At the r²SCAN shifted to the HSE06 gap level, Li$_3$LaP$_2$ in #164 shows a calculated blueshift of the absorption onset from the bandgap of 0.44 eV, a direct optical absorption onset E$_{onset}$ at 10 μm⁻¹ of 1.71 eV, a linear absorption coefficient (direct transitions, 589 nm) of 19 per μm and a η$_{max}$ of an ideal 0.5 μm thick solar cell (direct transitions only) of 19.9 %.
At the r2SCAN level, SrYCu$_2$O$_5$ in #123 shows a main component V$_{zz}$ of the EFG tensor at Cu of -3.13 ×10²¹ V/m², an EFG asymmetry parameter η at the Cu site of 0.00, a Cu NQCC (absolute value) of 16.7 MHz and a highest Cu NQR frequency of 8.33 MHz.
According to r2SCAN, Li$_2$TaSbO$_6$ in #146 has a DOS effective mass m$_d$* of the conduction band of 1.6 m_0, an effective density of states at the conduction band edge at 300 K of 4.9e+19 cm⁻³, an energy difference between the first and second conduction bands of 1.50 eV, an effective hole mass of 3.3 m_0, a density of states effective mass of holes of 9.3 m_0 and a valence band effective density of states N$_v$ at 300 K of 7.1e+20 cm⁻³.
At the r2SCAN level, Ba$_6$Sr$_8$Ir in #148 shows a Fermi-level density of states g(E$_F$) in the presence of SOC of 0.99 per eV per atom.
At the r2SCAN level, Th(AsO$_4$)Br in #12 shows a heat of formation of -2.43 eV atom⁻¹.
According to r²SCAN shifted to the HSE06 gap, Na3CeHo2S6 in C2/m has a long-wavelength refractive index of 2.06, an electronic dielectric constant of 4.23, a refractive index n (λ = 589 nm) of 2.11, a long-wavelength refractive-index anisotropy of 0.099, a birefringence at a wavelength of 589 nm of 0.114 and an Abbe number V$_d$ of 25.
According to r²SCAN+rVV10, NpSe$_2$S in #11 has a heat of formation of -1.33 eV atom⁻¹.
According to r²SCAN+rVV10 shifted to the HSE06 gap, C32H32N2O4Zn in C2 has a direct optical absorption onset E$_{onset}$ at 1 μm⁻¹ of 2.97 eV, a calculated blueshift of the absorption onset from the bandgap of 0.06 eV, a direct optical absorption onset E$_{onset}$ at 10 μm⁻¹ of 2.98 eV, a linear absorption coefficient (direct transitions, 589 nm) of 0.00 per μm and a η$_{max}$ of an ideal 0.5 μm thick solar cell (direct transitions only) of 3.4 %.
According to r2SCAN, CoRh$_2$Ir in #47 has a mean Bader charge on cobalt atoms of 0.43 e, a mean Bader charge on rhodium atoms of -0.11 e and a mean Bader charge on iridium atoms of -0.21 e.
At the r²SCAN+rVV10 shifted to the HSE06 gap level, C$_2$H$_3$ON$_5$ in #11 shows a long-wavelength refractive index of 1.73, an electronic dielectric constant of 2.98, a refractive index n (λ = 589 nm) of 1.76, a long-wavelength refractive-index anisotropy of 0.403, a birefringence at a wavelength of 589 nm of 0.430 and an Abbe number V$_d$ of 35.
According to r2SCAN, LuZrSb in I4/mmm has a reflectivity (450 nm) of 41 %, a reflectivity (550 nm) of 42 %, a reflectivity (633 nm) of 41 % and a reflectivity (650 nm) of 41 %.
At the r²SCAN shifted to the HSE06 gap level, K2Sr2TeO6 in C2/m shows a direct optical absorption onset E$_{onset}$ at 1 μm⁻¹ of 4.74 eV, a calculated blueshift of the absorption onset from the bandgap of 0.74 eV, a direct optical absorption onset E$_{onset}$ at 10 μm⁻¹ of 5.26 eV, a linear absorption coefficient (direct transitions, 589 nm) of 0.00 per μm and a η$_{max}$ of an ideal 0.5 μm thick solar cell (direct transitions only) of 0.0 %.
According to r²SCAN+rVV10, Y8GeP3Te3 in R-3m has a mean Bader atomic volume of yttrium of 19.0 Å^3, a mean Bader atomic volume of germanium of 33.9 Å^3, a mean Bader atomic volume of phosphorus of 32.4 Å^3 and a mean Bader atomic volume of tellurium of 40.6 Å^3.
At the r²SCAN+rVV10 level, La3GaTe6 in Cmc21 shows a main component V$_{zz}$ of the EFG tensor at Ga of 2.54 ×10²¹ V/m², an EFG asymmetry parameter η at the Ga site of 0.16, a Ga NQCC (absolute value) of 10.5 MHz and a highest Ga NQR frequency of 5.27 MHz.
According to r²SCAN+rVV10, InZrS$_2$ in #156 has a mean Bader charge on indium atoms of 0.38 e, a mean Bader charge on zirconium atoms of 2.04 e and a mean Bader charge on sulfur atoms of -1.21 e.
According to r2SCAN, FeV$_2$O$_6$ in #102 has a mean local plus induced spin moment per Fe atom of 4.73 μB.